DFT results

GGA-PBEsol gives the In_P× defect in tetragonal ordered InP0.25As0.5Sb0.25 (P-42m, No. 111) (vs. pure elements, 32 atoms/cell) a formation enthalpy of 1.74 eV.

HSE06+D3(BJ) gives the Vac_Pt× defect in triclinic VPt2S4Te2 (P-1, No. 2) (vs. pure elements, 36 atoms/cell) (remark: doubtful: it includes the strain energy of another functional's geometry) a formation enthalpy of 4.63 eV.

r²SCAN gives the Pt_Pd× defect (site 2 of 5) in tetragonal PtPd12Bi3 (P4/mmm, No. 123) (vs. pure elements, 32 atoms/cell) a formation enthalpy of 0.27 eV.

HSE06 gives the V_Si× defect in hexagonal Ta5Si3N (P63/mcm, No. 193) (vs. pure elements, 36 atoms/cell) (remark: doubtful: it includes the strain energy of another functional's geometry) a formation enthalpy of 2.91 eV.

HSE06 predicts that the V_Rh× defect in tetragonal SrRhGeSi2 (I4mm, No. 107) (vs. pure elements, 25 atoms/cell) (remark: doubtful: it includes the strain energy of another functional's geometry) has a formation enthalpy of 3.49 eV.

r2SCAN+D3(BJ)-ATM predicts that the Lu_Sr× defect (site 1 of 3) in rhombohedral Sr3Lu4O9 (R3, No. 146) (vs. pure elements, 32 atoms/cell) has a formation enthalpy of 1.10 eV.

HSE06 gives the Au_In× defect in monoclinic Au7CuIn2Sb2 (C2/m, No. 12) (vs. pure elements, 24 atoms/cell) (remark: doubtful: it includes the strain energy of another functional's geometry) a formation enthalpy of 1.00 eV.

HSE06 gives the V_Li× defect in a sheet of LiSnBr3 (vs. pure elements, 20 atoms/cell) (remark: doubtful: it includes the strain energy of another functional's geometry) a formation enthalpy of 3.49 eV.

rev-vdW-DF2 predicts that the V_Sb× defect (site 1 of 7) in monoclinic ordered In0.125Ga0.875P0.125Sb0.875 (Cm, No. 8) (vs. pure elements, 32 atoms/cell) (remark: doubtful: it includes the strain energy of another functional's geometry) has a formation enthalpy of 1.85 eV.

HSE06 predicts that a neutral Ga interstitial in Sc2GaAl5N8 (Cm) (32-atom cell, from the pure elements) (remark: doubtful: it includes the strain energy of another functional's geometry) has a formation enthalpy of 8.44 eV.

GGA-PBEsol gives the V_Hf× defect (next to 3 C and 1 N) in monoclinic Hf8C3N2 (C2/m, No. 12) (vs. pure elements, 26 atoms/cell) a formation enthalpy of 5.35 eV.

r²SCAN predicts that a neutral Al vacancy (site 2 of 2) in In5Al3As8 (P222) (32-atom cell, from the pure elements) has a formation enthalpy of 4.32 eV.

SevenNet-l3i5 (machine-learned potential) gives a neutral Cu vacancy (6-fold site) in ScCu9Al2 (C2/m) (36-atom cell, from the pure elements) a formation enthalpy of 0.19 eV.

r2SCAN+SOC gives the V_N× defect (site 4 of 4) in tetragonal Zr8CN7 (P4/mmm, No. 123) (vs. pure elements, 32 atoms/cell) (remark: doubtful: it includes the strain energy of another functional's geometry) a formation enthalpy of 3.49 eV.

r2SCAN+rVV10 gives the V_Rh× defect (14-fold site) in rhombohedral CrRh4Ga3 (R-3m, No. 166) (vs. pure elements, 32 atoms/cell) a formation enthalpy of 1.82 eV.

r2SCAN+SOC gives a neutral Pt vacancy (site 3 of 5) in NbMoPt14 (P4/mmm) (32-atom cell, from the pure elements) (remark: doubtful: it includes the strain energy of another functional's geometry) a formation enthalpy of 1.76 eV.

r²SCAN predicts that a neutral Si vacancy in SrMo2Si2C (P4/mmm) (24-atom cell, from the pure elements) has a formation enthalpy of 1.85 eV.

optB88-vdW predicts that the Mg_Au× defect in tetragonal BaMgAu2Ga (I-4m2, No. 119) (vs. pure elements, 25 atoms/cell) (remark: doubtful: it includes the strain energy of another functional's geometry) has a formation enthalpy of 1.42 eV.

rVV10 predicts that the Hf_i× defect in monoclinic ordered Hf0.5Zr0.5Se1.5Te0.5 (Pm, No. 6) (vs. pure elements, 24 atoms/cell) (remark: doubtful) has a formation enthalpy of -0.67 eV.

SevenNet-l3i5 (machine-learned potential) predicts that the V_Ba× defect in tetragonal BaCu2O4 (I41/a, No. 88) (vs. pure elements, 28 atoms/cell) has a formation enthalpy of 8.03 eV.

WC gives the V_N× defect (site 2 of 2) in tetragonal Ga4N3P (I-42m, No. 121) (vs. pure elements, 32 atoms/cell) (remark: doubtful: it includes the strain energy of another functional's geometry) a formation enthalpy of 2.47 eV.

HSE06 predicts that the Si_C× defect in monoclinic Zr4SiC2 (P21/m, No. 11) (vs. pure elements, 28 atoms/cell) (remark: doubtful: it includes the strain energy of another functional's geometry) has a formation enthalpy of 1.73 eV.

r²SCAN gives the V_Rh× defect in trigonal Y3Rh2AuZn3 (P31m, No. 157) (vs. pure elements, 27 atoms/cell) a formation enthalpy of 1.83 eV.

LDA predicts that the Si_Cu× defect (next to 6 Cu and 6 Si) in rhombohedral Cu3Si2 (R-3m, No. 166) (supercell of 35 atoms, under silicon-rich conditions) (remark: doubtful: it includes the strain energy of another functional's geometry) has a formation enthalpy of 1.01 eV.